{"compound": "Ni-Cu-Al compound NiCuAl₃", "space_group": "P-3m1", "system": "(11-20) surface plane", "method": "the study of adsorption in HSE06+D4 (starting from r²SCAN's structures)", "H adsorption energy (HSE06+D4) [eV]": -0.50}
{"compound": "Zr₃₂BC₂₄N₇ (001)", "space_group": "P4/mmm", "method": "the study of adsorption in HSE06+D4 (starting from r²SCAN's structures)", "H adsorption energy (HSE06+D4) [eV]": -0.64, "N adsorption energy (HSE06+D4) [eV]": -1.09, "hydrogen adsorption energy minus nitrogen adsorption energy using HSE06 with the D4 dispersion correction [eV]": 0.45}